compound  space group  method  ρ [g/cm³]  mean NN distance [Å]  unit cell dimension a [Å]  cell parameter along the c axis [Å]  average bond length from Ta to its 6 closest atoms [Å]
NaLiTa₂O₆  R3, No. 146  DFT (PBEsol)  7.149  1.992  5.345  13.74  1.988